Crystal; Case; Theory; Length of the new C-Zr bond in the product [Å]
ZrF4(-111) in the β phase; ligand transfer F* + In(CH3)3 → CH3* + InF(CH3)2, which hands CH3 to a top Zr atom (originally bonded to 6 F), surface unit cell of 1.80 nm²; r2SCAN+rVV10; 2.18